crystal & symmetry & system & functional & remark & heat of formation [eV atom⁻¹] \\
\hline
Nb$_3$Sb & Pm$\bar{3}$n, cubic & - & LAK & doubtful: it includes the strain energy of another functional's geometry & -0.32 \\
Ir$_5$Pd$_5$Ta$_2$ & P2/c, monoclinic & SL with (m, n) = (2, 2) & r2SCAN & - & -0.35 \\
AuPdTa$_5$V & Pmm2, orthorhombic & SL with (m, n) = (3, 3) & PBEsol & - & -0.11 \\
Ti$_3$Zn & Pm$\bar{3}$m, cubic & - & PBEsol & - & -0.13 \\
Mn$_2$SSe$_2$ & - & 2D form & LDA & - & -0.33 \\
CdCoLa$_2$Mg & P4/mmm, tetragonal & - & PET-OMat-S (machine-learned potential) & - & -0.17 \\
GaNiPt$_2$ & I4/mmm, tetragonal & - & LDA & doubtful: it includes the strain energy of another functional's geometry & -0.43 \\
AgCu$_2$Ir$_2$Nb$_2$Ru & Pmmm, orthorhombic & SL with (m, n) = (1, 1) & mBEEF & doubtful: it includes the strain energy of another functional's geometry & -0.09 \\
TlRbLi2TeSe & Pm & 4 + 4 superlattice & r2SCAN & doubtful: it includes the strain energy of another functional's geometry & -1.07 \\
Ag$_2$GeSTe$_2$ & Cmc2$_1$, orthorhombic & - & MS-B86bl & doubtful: it includes the strain energy of another functional's geometry & -0.06 \\
GeS$_2$Sc$_2$Te$_2$ & Imm2, orthorhombic & - & PET-MAD-S 1.6 (machine-learned potential) & - & -1.20 \\
MgCoPtIn & P4/mmm & 2 + 2 superlattice & PBEsol & - & -0.28 \\
BiSbSe$_2$Te$_2$ & Cm, monoclinic & SL with (m, n) = (1, 1) & PBEsol & - & -0.16 \\
C$_3$CrTaZr & Imm2, orthorhombic & - & SevenNet-0 (machine-learned potential) & - & -0.39 \\
CaPtSi & P4/nmm, tetragonal & - & SG4 & - & -0.81 \\
CdHgMgSe$_4$Zn & Pm, monoclinic & SL with (m, n) = (2, 2) & LDA & doubtful: it includes the strain energy of another functional's geometry & -0.63 \\